Calculated properties

hydroxylated (101) face of α-cristobalite SiO2 with 4.9 OH nm⁻² present as single silanols, band of the bend of OH bonded to Si (the 3rd highest in wavenumber of 3 such; 3 modes per cell) at the reacting site before the step Hf-O-H* + HfCl4 → Hf-O-HfCl3* + HCl (earlier: HfCl4 binds at O-H and loses Cl as HCl, then H2O replaces the grafted group's Cl with OH, releasing HCl (three times)), in-plane cell area of 1.6 nm²
functional: DFT (PBEsol)
remark: such values missed their lab check in r2SCAN+rVV10; less sure, as it couples to atoms that were held
harmonic wavenumber (intensity-weighted mean): 892 cm-1

otherwise H-terminated Si(110), band of the scissor of SiH2 bonded to Cl and Ge (one mode per cell) at the reacting site after the step SiH2Cl2(g) → SiH2Cl* + Cl* (at two bonded surface atoms (bare Ge and bare Ge)), in-plane cell area of 1.3 nm²
functional: rev-vdW-DF2
remark: the product may have lower forms
harmonic wavenumber: 891 cm-1